DFT results

[ωB97X-D3(BJ)] gaseous MoO2HCl⁻, doublet, anion of: chlorohydridodioxomolybdenum: Hirshfeld N_α − N_β for the H atom = 0.02, Hirshfeld N_α − N_β for the Cl atom = 0.09